BaCaCu8Sb4 (C2/m, No. 12)
functional: DFT (PBEsol)
density of states within about 0.4 eV of the Fermi energy: 0.363 states/eV per atom

Sb3Te4 (P63/m), on the lattice of Sb3Se4
functional: r2SCAN+SOC
density of states within about 0.4 eV of the Fermi energy: 0.446 states/eV per atom

Ta2Nb4As3Bi3 (Cm), +3% biaxial strain in the (100) plane
functional: SOGGA
density of states within about 0.4 eV of the Fermi energy: 0.444 states/eV per atom

Ta2IrNi8 (C2/m, No. 12)
functional: r2SCAN meta-GGA
density of states within about 0.4 eV of the Fermi energy: 0.973 states/eV per atom

Nb3VCr2Co2 (Fmm2)
functional: r2SCAN+rVV10
density of states within about 0.4 eV of the Fermi energy: 0.956 states/eV per atom

Ta3NbSi2 (Cmcm)
functional: HSE12s
density of states within about 0.4 eV of the Fermi energy: 0.451 states/eV per atom

Ba4BiO6 (R-3c, No. 167)
functional: r2SCAN meta-GGA
density of states within about 0.4 eV of the Fermi energy: 0.235 states/eV per atom

La2RhIn8 (P4/mmm, No. 123), under +1.5% shear between [001] and [110]
functional: r2SCAN meta-GGA
density of states within about 0.4 eV of the Fermi energy: 0.395 states/eV per atom
E_strain: 0.646 meV/atom
shear stress τ: 0.535 GPa

Zr3CN2 (P-3m1)
functional: LAK
density of states within about 0.4 eV of the Fermi energy: 0.268 states/eV per atom

SnPbGe2 (Cc, No. 9)
functional: DFT (PBEsol)
density of states within about 0.4 eV of the Fermi energy: 0.149 states/eV per atom
total energy with respect to the Pmc21-ordered phase: 1.647 meV/atom

As4Al2NSb5 (Pm, No. 6)
functional: PBEsol+D3(BJ)
density of states within about 0.4 eV of the Fermi energy: 0.260 states/eV per atom

ScNb2O6 (P21)
functional: DFT (PBEsol)
density of states within about 0.4 eV of the Fermi energy: 0.394 states/eV per atom
total energy with respect to the P21/c-ordered phase: 2.624 meV/atom

ZnNiO2 (R3m, No. 160), ++−− spin pattern
functional: DFT (PBEsol)
density of states within about 0.4 eV of the Fermi energy: 0.725 states/eV per atom
max. atomic spin moment ms: 1.231 Bohr magnetons

Zr2SeS (Aem2, No. 39)
functional: r2SCAN meta-GGA
density of states within about 0.4 eV of the Fermi energy: 0.565 states/eV per atom

InBi4Se7 (P-3m1, No. 164)
functional: r2SCAN+SOC
density of states within about 0.4 eV of the Fermi energy: 0.280 states/eV per atom

AgInTe2 (Amm2)
functional: DFT-LDA
density of states within about 0.4 eV of the Fermi energy: 0.236 states/eV per atom